First-principles data

| compound | symmetry | case | functional | remark | formation energy with Fermi level in mid gap [eV] | most stable charge with Fermi level in mid gap [e] | formation energy with Fermi level at valence band top (charge +2) [eV] | formation energy with Fermi level at valence band top (charge 0) [eV] |
|---|---|---|---|---|---|---|---|---|
| disilicon dinitride oxide | Cmc21, no. 36 | Mg_i, chemical potentials referenced to the elemental phases | DFT-HSE06 | a lower state may be missing; not checked against measurements | 1.42 | 2 | -5.17 | 3.44 |